Formula  Space group  Theory  Cell volume per atom [Å³ per atom]
rhombohedral La3Cu4AlIn3  R3m  PET-OMat-S (machine-learned potential)  23